Simulation summary

According to r2SCAN, an extra Ba atom in organosilicate glass (SiCOH) with CH2 as a quarter of its bridges (charge +2, mean over cells' lowest sites) (remark: the glass is a bond-switching model) has a Bader charge of Ba of 1.70 e and a spin moment of the whole cell (N↑ − N↓) of 0 Bohr magnetons.
At the r2SCAN level, an extra Ba atom in hydrogenated amorphous silicon nitride (SiN:H) with 20% H (charge +1, mean over cells' lowest sites) (remark: the glass is a bond-switching model; charge or spin leaves the guest in some cells) shows a Bader charge of Ba of 1.52 e and a spin moment of the whole cell (N↑ − N↓) of 1 Bohr magnetons.
At the r2SCAN level, an Ba-atom interstitial in amorphous SiCN:H film material with hydrogen concentration of 39 at.% (charge 0, mean over cells) (remark: the glass is a bond-switching model) shows a Bader charge of Ba in the initial state of the migration of 1.53 e, a total spin moment at the initial state (IS) of the hop of 0 Bohr magnetons, a nearest-neighbor distance of Ba in the initial state of migration of 2.53 Å and a strain energy of the glass in the initial state of migration of 4.49 eV.